First-principles data

compound & system & method & remark & result \\
\hline
the reaction CH3OH* → CH3O* + H* on Ru(10-15) precovered with 1.8 acac per nm² & 1.69 nm² cell, acac: acetylacetonate & optB88-vdW//rev-vdW-DF2 & not checked against measurements & energy change of the surface reaction, each species adsorbed on its own -0.56 eV \\
surface decomposition of CH₃C(CH₃)CH₃* to CH₃C(CH₂)CH₃* + H* on the Al termination of NiAl(100) & - & r2SCAN+rVV10//rev-vdW-DF2 & not checked against measurements & energy change of the surface reaction, each species adsorbed on its own -0.44 eV \\
the reaction Mo((CH3)3CN)2* → Mo((CH3)3CN)* + (CH3)3CN* on Mo/Si-terminated tetragonal MoSi2(110) & - & optB88-vdW//rev-vdW-DF2 & this method puts whole depositions too far uphill & energy change of the surface reaction, each species adsorbed on its own 0.52 eV \\
dissociation of adsorbed AlH₂Cl into AlHCl* and H* on Al-terminated ZrAl₃(110) (D0₂₃ structure) & - & RPBE//rev-vdW-DF2 & this method puts whole depositions too far uphill & energy change of the surface reaction, each species adsorbed on its own 0.16 eV \\
2×1-reconstructed Si₀.₅Ge₀.₅(100) surface, one H per dimer atom & etch step F2(g) → F (on a further Si) + F (on its neighbour Si), with the surface's Si-Si and Ge-Si parted (the first reaction of F2 near the Ge-Si back bond of (*Si)2(*SiH)GeH), near the site: one Si atom starts bonded to Si at 2.36, Si at 2.36, Si at 2.39, Ge at 2.41 Å, 1.22 nm² cell & RPBE//r2SCAN+rVV10 & not checked against measurements; one random arrangement of the alloy & ΔE_rxn (separated reactants → product) -4.55 eV \\
N₂H₄* → NH₂NH* + H* on Cp-precovered Ir(111) (1.9 Cp/nm²) & slab area 1.61 × 10⁻¹⁴ cm² per cell & optB88-vdW//rev-vdW-DF2 & not checked against measurements; the layer has a lower arrangement that the search missed & energy change of the surface reaction, each species adsorbed on its own -0.14 eV \\
Si(111) with a single hydrogen atom chemisorbed on each first-layer silicon atom & etch step (*Si)SiI3 + HI(g) → *SiH + SiI4(g) (HI breaking the last Si-Si back bond; once the site has reacted with 2 HI), simulation box with 1.15 nm² in-plane area & HSE06-D3(BJ)//r2SCAN+rVV10 with a ωB97M-V cluster correction & not checked against measurements; may include the relief of strain in an etched pit; other bonds change too; the product probably lies well above its usual form & ΔE_rxn with reactants and products at infinite separation -0.26 eV \\
the reaction O2* → 2 O* on Rh(211) precovered with 5.6 Cl per nm² & 1.07 nm² cell & r2SCAN+rVV10//rev-vdW-DF2 & not checked against measurements; an adsorbed state may be short-lived; the slab's lower magnetic state isn't used & energy change of the surface reaction, each species adsorbed on its own -1.99 eV \\
LaAlO₃ in the amorphous state & reaction La-O + CH3OH → La-OCH3 + H-O of one molecule with one La-O bond, 3 typical bonds, averaged & rev-vdW-DF2 on r2SCAN+rVV10 geometries & the same calculation in r2SCAN+rVV10 missed its lab check on reaction energies; a learned potential made the glass; the search is unsure in glasses with a metal; many such bonds gave no path; at some sites the attacked bond doesn't fully break; at some sites it includes a lasting rearrangement of the glass & ΔE_r with respect to the isolated gas molecule and the empty glass host (exothermic if < 0) 1.71 eV \\
CH₂C* → CH₂* + C* on Al-terminated Ni₂Al₃(101̄1) & - & optB88-vdW//rev-vdW-DF2 & not checked against measurements & energy change of the surface reaction, each species adsorbed on its own -0.44 eV \\
RuAl(110) surface carrying 9.0 F atoms per nm² on its terrace & etch step *RuF3 + *F → RuF4(g) (the Ru is an adatom, and takes F from the terrace), periodic surface cell, 1.00 nm² in area & rev-vdW-DF2//r2SCAN+rVV10 & not checked against measurements; its electronic state is in doubt; other bonds change too; r2SCAN+rVV10's magnetism here may be an artefact; the initial surface has a lower form; the open-shell product is less sure & energy of reaction with the products at infinite separation 4.74 eV \\
reaction Ta(N(CH3)2)4(NH)* + H* → Ta(N(CH3)2)3(NH)* + HN(CH3)2* on N-terminated ε-TaN(10-11) & - & rev-vdW-DF2 & this method puts whole depositions too far uphill & energy change of the surface reaction, each species adsorbed on its own -1.21 eV \\
SiO₂(101) (α-cristobalite, 4.9 single silanols/nm²) & reaction O-GaMe2* + AcOH → O-GaMe(OAc)* + CH4 (co-reactant's ligand exchange; following O-H* + GaMe3 → O-GaMe2* + CH4; the grafted Ga is bonded to one O and one OH of the surface), simulation box cross-sectional area: 1.63 nm2 & r2SCAN+rVV10 & not checked against measurements & reaction energy with reactants and products at infinite separation -1.37 eV; reaction energy from separated reactants to separated products at the most favorable site found -1.59 eV; ΔE_rxn from separated reactants to products still adsorbed on the surface -1.16 eV \\
reaction Al(C₂H₅)₃Cl* + Cu* → Al(C₂H₅)₂Cl* + Cu(C₂H₅)* on Al/Cu-terminated η2-CuAl(001) (axes b < c < a) & - & optB88-vdW//rev-vdW-DF2 & this method puts whole depositions too far uphill & energy change of the surface reaction, each species adsorbed on its own -0.64 eV \\
InGaZnO₄ in the amorphous state & reaction Zn-O + H2S → Zn-SH + H-O of one molecule with one Zn-O bond, at one 2 Å bond picked for a low transition state, with the attacked Zn bonded to 4 O, and the leaving O to 1 Ga, 2 Zn and 1 In at angles of 111°, 120° and 122° to the bond & r2SCAN+rVV10 & this method missed its lab check on reaction energies; a learned potential made the glass; other bonds change too; the search is unsure in glasses with a metal; the molecule falls apart with next to no barrier & ΔE_r with respect to the isolated gas molecule and the empty glass host (exothermic if < 0) 0.25 eV \\
MgAl₂O₄ in the amorphous state & reaction Al-O + HF → Al-F + H-O of one molecule with one Al-O bond, at a single typical bond 1.77 Å long, where the attacked aluminum has 4 Al–O bonds and the leaving oxygen has 1 O–Al and 3 O–Mg bonds, the reacting one at 104°, 115° and 128° to the others & PBE0-D3(BJ) on r2SCAN+rVV10 geometries & the same calculation in r2SCAN+rVV10 missed its lab check on reaction energies; a learned potential made the glass; other bonds change too; the search is unsure in glasses with a metal; the molecule falls apart with no barrier; the attacked bond doesn't fully break & ΔE_r with respect to the isolated gas molecule and the empty glass host (exothermic if < 0) -0.31 eV \\